Computed values

| Compound | Space group | Functional | Average volume per atom [A^3/atom] |
|---|---|---|---|
| DyHS | P63/mmc | r2SCAN+rVV10 | 15 |